With r2SCAN+U+rVV10, we obtain for FeAgBrCl3 [P1] an electric field gradient (EFG) Vzz at silver nuclei of -1.27 ×10²¹ V/m², an asymmetry parameter of the electric field gradient at Ag of 0.99, an electric field gradient (EFG) Vzz at iron nuclei of 1.27 ×10²¹ V/m², an asymmetry parameter of the electric field gradient at Fe of 0.67, an electric field gradient (EFG) Vzz at bromine nuclei of -19.6 ×10²¹ V/m² and an asymmetry parameter of the electric field gradient at Br of 0.87.
With DFT-r2SCAN, we obtain for CmIn [P4/mmm] an electric field gradient (EFG) Vzz at indium nuclei of -15.3 ×10²¹ V/m², an asymmetry parameter of the electric field gradient at In of 0.00, an absolute value of eQV_zz/h at the indium nucleus of 286 MHz and a maximum indium nuclear quadrupole resonance (NQR) frequency of 47.7 MHz.
With DFT-r2SCAN, we obtain for AgPd2Mg5 [Pbam] an electric field gradient (EFG) Vzz at palladium nuclei of 0.75 ×10²¹ V/m², an asymmetry parameter of the electric field gradient at Pd of 0.60, an absolute value of eQV_zz/h at the palladium nucleus of 12.0 MHz, a maximum palladium nuclear quadrupole resonance (NQR) frequency of 3.39 MHz, an electric field gradient (EFG) Vzz at silver nuclei of -0.57 ×10²¹ V/m² and an asymmetry parameter of the electric field gradient at Ag of 0.11.
Calculations on C16H21ClNRu [P-1] with r2SCAN+rVV10 yield an electric field gradient (EFG) Vzz at nitrogen nuclei of 2.60 ×10²¹ V/m², an asymmetry parameter of the electric field gradient at N of 0.78, an absolute value of eQV_zz/h at the nitrogen nucleus of 1.28 MHz, a maximum nitrogen nuclear quadrupole resonance (NQR) frequency of 1.21 MHz, an electric field gradient (EFG) Vzz at ruthenium nuclei of -13.0 ×10²¹ V/m² and an asymmetry parameter of the electric field gradient at Ru of 0.93.